DFT results

Calculations on NiCl₂ adsorbed on the I-precovered (5.2 nm⁻²), Ni/Si-terminated NiSi(111) surface (supercell area of 1.16 nm²) with rev-vdW-DF2 (remark: the layer rearranges into a higher form than its reference, and a lower one may exist; it may split as it lands) yield a sum of net atomic Bader charges over the adsorbate of -1.14 e, an adsorption-induced work function change of -0.05 eV and a highest harmonic vibrational frequency of the adsorbate of 293 cm-1. With rev-vdW-DF2, we obtain for TaHCp2(NH) adsorbed on N-terminated ε-TaN(10-11) a sum of net atomic Bader charges over the adsorbate of -1.09 e and a change in work function due to adsorption of one adsorbate per 1.96 nm² of -0.74 eV. Calculations on SiH₃Cl_ad on the Si termination of tetragonal WSi₂(112) already bearing O adatoms at an areal density of 12.9 nm⁻² (supercell area of 1.24 nm²) with rev-vdW-DF2 (remark: the surface itself rearranges; it may split as it lands; may include a further rebuilding of the surface) yield a sum of net atomic Bader charges over the adsorbate of 0.08 e, an adsorption-induced work function change of -0.70 eV and a highest harmonic vibrational frequency of the adsorbate of 2234 cm-1. Calculations on SiH3CH3 adsorbed on Si-terminated CoSi2(111) precovered with 2.7 Me-amd per nm² (1.49 nm² cell, Me-amd: N,N'-dimethylacetamidinate) with rev-vdW-DF2 (remark: the layer rearranges into a lower form than its reference; the layer has a lower arrangement that the search missed) yield a sum of net atomic Bader charges over the adsorbate of -0.03 e, an adsorption-induced work function change of 0.16 eV and a highest harmonic vibrational frequency of the adsorbate of 3012 cm-1.